First-principles data

r2SCAN meta-GGA run on ZrNb6C2N5 (No. 44) finished: mass per unit volume = 7.925 g cm⁻³, average nearest-neighbor distance = 2.196 angstrom, a-axis length = 3.161 angstrom, cell parameter along the b axis = 4.437 angstrom, lattice parameter c = 22.20 angstrom, ⟨d⟩ from the Zr site to its 6 NNs = 2.247 angstrom
HSE06 hybrid DFT run on Na2MgZrSeS3 (No. 12), ordering with C2/m symmetry, 50% of pairs unlike finished: mass per unit volume = 3.350 g cm⁻³, average nearest-neighbor distance = 2.666 angstrom, a-axis length = 13.18 angstrom, cell parameter along the b axis = 7.576 angstrom, lattice parameter c = 8.005 angstrom, conventional-cell β = 123.4 deg
r2SCAN meta-GGA run on GaInSbAs (No. 25) finished: mass per unit volume = 5.512 g cm⁻³, average nearest-neighbor distance = 2.591 angstrom, a-axis length = 4.300 angstrom, cell parameter along the b axis = 4.339 angstrom, lattice parameter c = 6.155 angstrom, ⟨d⟩ from the In site to its 4 NNs = 2.721 angstrom
r2SCAN meta-GGA run on Cr4WC4N (No. 166) finished: mass per unit volume = 8.065 g cm⁻³, average nearest-neighbor distance = 2.095 angstrom, a-axis length = 2.997 angstrom, lattice parameter c = 36.05 angstrom, ⟨d⟩ from the Cr site to its 6 NNs = 2.097 angstrom
r2SCAN meta-GGA run on ordered ZnSe0.125Te0.875 (No. 25) finished: mass per unit volume = 5.588 g cm⁻³, average nearest-neighbor distance = 2.597 angstrom, a-axis length = 4.286 angstrom, cell parameter along the b axis = 8.578 angstrom, lattice parameter c = 12.09 angstrom, ⟨d⟩ from the Zn site to its 4 NNs = 2.623 angstrom
r2SCAN meta-GGA run on Cr7Ge (No. 200) finished: mass per unit volume = 7.778 g cm⁻³, average nearest-neighbor distance = 2.311 angstrom, a-axis length = 4.534 angstrom, average distance from the Cr site to the atoms in its nearest-neighbour shell = 2.621 angstrom
DFT (PBEsol) run on Fe3Pt2 (No. 164) finished: mass per unit volume = 12.30 g cm⁻³, average nearest-neighbor distance = 2.460 angstrom, a-axis length = 4.128 angstrom, lattice parameter c = 5.100 angstrom, ⟨d⟩ from the Pt site to its 11 NNs = 2.639 angstrom
DFT (PBEsol) run on CaFe7O12 (No. 204) (remark: not the ground state; doubtful) finished: mass per unit volume = 5.775 g cm⁻³, average nearest-neighbor distance = 1.900 angstrom
r2SCAN meta-GGA run on Ga4NAs3 (No. 156) finished: mass per unit volume = 5.419 g cm⁻³, average nearest-neighbor distance = 2.263 angstrom, a-axis length = 3.822 angstrom, lattice parameter c = 12.54 angstrom, ⟨d⟩ from the As site to its 4 NNs = 2.405 angstrom
DFT (PBEsol) run on Nd2FeNiO6 (P4/mmm) finished: mass per unit volume = 7.790 g cm⁻³, average nearest-neighbor distance = 2.022 angstrom, a-axis length = 3.774 angstrom, lattice parameter c = 7.469 angstrom, ⟨d⟩ from the Ni site to its 6 NNs = 1.881 angstrom
r2SCAN meta-GGA run on Au4Zn (No. 139) finished: mass per unit volume = 16.87 g cm⁻³, average nearest-neighbor distance = 2.780 angstrom, a-axis length = 2.984 angstrom, lattice parameter c = 18.87 angstrom, ⟨d⟩ from the Zn site to its 12 NNs = 2.798 angstrom
r2SCAN meta-GGA run on WCu3Al2 (No. 194) finished: mass per unit volume = 8.990 g cm⁻³, average nearest-neighbor distance = 2.470 angstrom, a-axis length = 4.085 angstrom, lattice parameter c = 10.95 angstrom, ⟨d⟩ from the W site to its 14 NNs = 2.751 angstrom
r2SCAN meta-GGA run on Ga5AlN2Sb4 (No. 156) finished: mass per unit volume = 5.367 g cm⁻³, average nearest-neighbor distance = 2.328 angstrom, a-axis length = 4.017 angstrom, lattice parameter c = 19.71 angstrom, ⟨d⟩ from the Sb site to its 4 NNs = 2.585 angstrom
r2SCAN meta-GGA run on TaV2Nb2Si10 (No. 139) finished: mass per unit volume = 6.012 g cm⁻³, average nearest-neighbor distance = 2.572 angstrom, a-axis length = 3.211 angstrom, lattice parameter c = 40.15 angstrom, ⟨d⟩ from the Nb site to its 10 NNs = 2.690 angstrom
r2SCAN meta-GGA run on Sc4RhLi2Ga (R-3m) finished: mass per unit volume = 4.113 g cm⁻³, average nearest-neighbor distance = 2.822 angstrom, a-axis length = 4.697 angstrom, lattice parameter c = 23.23 angstrom, ⟨d⟩ from the Li site to its 14 NNs = 3.078 angstrom
r2SCAN meta-GGA run on Pd2AuAgSn4 (No. 164) finished: mass per unit volume = 9.617 g cm⁻³, average nearest-neighbor distance = 2.763 angstrom, a-axis length = 4.183 angstrom, lattice parameter c = 11.31 angstrom, ⟨d⟩ from the Ag site to its 8 NNs = 2.858 angstrom
DFT (PBEsol) run on MgAu2SiSe4 (No. 121) finished: mass per unit volume = 6.453 g cm⁻³, average nearest-neighbor distance = 2.417 angstrom, a-axis length = 5.845 angstrom, lattice parameter c = 11.48 angstrom, ⟨d⟩ from the Au site to its 4 NNs = 2.576 angstrom
r2SCAN meta-GGA run on MoPd (No. 221) finished: mass per unit volume = 10.83 g cm⁻³, average nearest-neighbor distance = 2.721 angstrom, a-axis length = 3.142 angstrom, smallest separation between any palladium atom and another atom = 2.721 angstrom
HSE06+D3 run on C8H18N2Se4 (No. 12) finished: mass per unit volume = 1.987 g cm⁻³, average nearest-neighbor distance = 1.201 angstrom, a-axis length = 14.68 angstrom, cell parameter along the b axis = 7.492 angstrom, lattice parameter c = 6.979 angstrom, conventional-cell β = 93.58 deg
DFT (PBEsol) run on Hf2ZrSnO8 (No. 121) finished: mass per unit volume = 8.671 g cm⁻³, average nearest-neighbor distance = 2.033 angstrom, a-axis length = 5.053 angstrom, lattice parameter c = 10.42 angstrom, ⟨d⟩ from the Sn site to its 4 NNs = 1.987 angstrom
HSE06 hybrid DFT run on CsHgSbCl6 (P312) finished: mass per unit volume = 3.371 g cm⁻³, average nearest-neighbor distance = 2.763 angstrom, a-axis length = 7.021 angstrom, lattice parameter c = 7.707 angstrom, ⟨d⟩ from the Sb site to its 6 NNs = 2.664 angstrom
r2SCAN meta-GGA run on Ba2SrRuSe6 (No. 87) finished: mass per unit volume = 5.358 g cm⁻³, average nearest-neighbor distance = 2.747 angstrom, a-axis length = 6.965 angstrom, lattice parameter c = 11.98 angstrom, average distance from the Se site to the atoms in its nearest-neighbour shell = 2.577 angstrom
DFT (PBEsol) run on CrV3 (No. 129) finished: mass per unit volume = 6.837 g cm⁻³, average nearest-neighbor distance = 2.518 angstrom, a-axis length = 2.909 angstrom, lattice parameter c = 11.76 angstrom, ⟨d⟩ from the Cr site to its 13 NNs = 2.643 angstrom
DFT (PBEsol) run on FeCu2 (Fmmm) (remark: not the ground state) finished: mass per unit volume = 9.014 g cm⁻³, average nearest-neighbor distance = 2.475 angstrom, a-axis length = 3.483 angstrom, cell parameter along the b axis = 3.519 angstrom, lattice parameter c = 11.00 angstrom, ⟨d⟩ from the Cu site to its 12 NNs = 2.517 angstrom